According to r2SCAN ΔSCF on r2SCAN+rVV10 geometries, a surface Cu atom (bonded to 9 Cu, and to N of the adsorbate; 0.2 Å above the adsorbate-free surface's top heavy atom) beside intact adsorbed NMe3 on bare Cu(111) slab (coverage 1.14 per nm²) (remark: its lab check passed, but had no case like this) has a Cu 2p3/2 core-level binding energy relative to EF (calibrated against one experimental peak) of 932.43 eV, a XPS chemical shift of Cu 2p3/2 from the substrate component of -0.38 eV, a Cu 2p3/2 XPS shift due to initial-state effects, measured from the substrate's own peak of -0.34 eV and a Cu 2p3/2 final-state shift vs. the substrate line of -0.04 eV.